DFT results

Q: What does DFT (LDA) give for Hf$_{0.5}$Zr$_{0.5}$O$_{2}$:Ge (Pca2₁, Ge on 6.25% of cation sites) ((001) film, -3% biaxial strain, Hf$_{15}$Zr$_{15}$Ge$_{2}$O$_{64}$ SQS cell, homogeneous polarization switching via Pbcm with O crossing the cation planes) (remark: the same calculation in r2SCAN+rVV10 missed its lab check; real films switch at far lower fields)?
A: The theoretical intrinsic coercivity from the steepest slope of the polarization-reversal path, forward is 13.2 MV/cm and the E$_{c}$ (intrinsic, max. path slope, backward) is 13.3 MV/cm.

Task: estimate the RPBE//r²SCAN+rVV10 result for the etch step NF3(g) → F (on 1 Ru) + NF2 (on 1 Ru) (NF3 breaking its N-F bond) on bare Ru(10$\bar{1}$0) surface (in-plane supercell area: 0.92 nm2) (remark: not checked against measurements; its electronic state is in doubt; r2SCAN+rVV10's magnetism here may be an artefact).
Answer: energy of the product relative to the separated reactants -2.48 eV

Task: estimate the r²SCAN+rVV10//rev-vdW-DF2 result for Cl atom transfer from adsorbed SiCl$_{2}$F to the Si-terminated (112) surface of tetragonal WSi$_{2}$, leaving SiClF* (remark: the same calculation in rev-vdW-DF2 missed its lab check; the saddle has no imaginary mode on a rigid slab; the surface itself rearranges).
Answer: E$_{TS}$ − E$_{IS}$, with the adsorbed reactant as initial state 0.13 eV

Q: What does LAK on r²SCAN geometries give for an H atom (neighbours Zn at 1.66 Å (which has 4 O); nearest O at 2.10 and 2.19 Å) at interstitial H (charge 0; as H on metal; nearest metals Zn at 1.7 Å, Ga at 2.2 Å, Ga at 2.7 Å, In at 2.9 Å and Zn at 3.2 Å) in amorphous InGaZnO$_{4}$ quenched at 3 K/ps (remark: a learned potential made the glass; this form is never the stable one in HSE06)?
A: The s-orbital spin population in the atom's PAW sphere is 0.209 electrons.

Task: estimate the HSE06+rVV10 on r²SCAN+rVV10 geometries result for single tungsten adatom on suspended monolayer GaSe without defects (remark: the same calculation in r2SCAN+rVV10 missed its lab check).
Answer: E$_{bind}$ at the most favourable binding site, free-atom reference, positive when bound 4.35 eV

Task: estimate the RPBE on r²SCAN+rVV10 geometries result for lone Ca atom on a substrate-free pristine 1T-PtSe$_{2}$ single layer (remark: the same calculation in r2SCAN+rVV10 missed its lab check).
Answer: E$_{bind}$ at the most favourable binding site, free-atom reference, positive when bound 1.90 eV

Q: What does RPBE give for C in Fd$\bar{3}$m, No. 227 ([100] tensile test at a constant confining pressure of 4 GPa, other stresses relaxed, stress and strain measured from the hydrostatically compressed state) (remark: past the first instability in r2SCAN)?
A: The tensile stress (true) at 32.5% extension is 200.5 GPa, the tensile stress (true) at 35% extension is 203.5 GPa, the tensile stress (true) at 37.5% extension is 204.5 GPa, the tensile stress (true) at 40% extension is 202.5 GPa and the tensile stress (true) at 42.5% extension is 199.2 GPa.

Q: What does HSE06 on r²SCAN geometries give for an O atom (bonded to 1 In and 3 Zn; 2.91 Å from the defect) at an O vacancy holding one H (charge -1; as H on metal; the missing O was bonded to 3 In; nearest metals In at 1.8 Å, In at 2.0 Å, In at 2.5 Å, Zn at 2.6 Å and In at 3.6 Å) in amorphous oxide with a metal composition of In:Ga:Zn = 3:1:1 (remark: such values missed their lab check; a learned potential made the glass; metals trap two of the electrons, and in HSE06 such forms are almost never as stable as charge +1)?
A: The ¹⁷O C_Q is 3.78 MHz.